compound  symmetry  system  theory  remark  result
rock salt SrO  -  vanadium substituting for Sr, on 1 of 16 sublattice sites  PBEsol  -  substitution energy 3.63 eV
ZrAg5  P4/mmm  -  PBEsol  -  volume 17.4 Å³/atom
Sb2SSeI2  Pm  two-dimensional (2D) nanosheet, 2-layer slab  TASK  doubtful  electron affinity 4.03 eV
Hg2SeTe  Pmn21  (110) surface, 12.0 Å film  mBEEF  doubtful: the cells may differ in a second way, such as a distortion that only some of them made, so their differences needn't come from the stated change  ionization potential 5.81 eV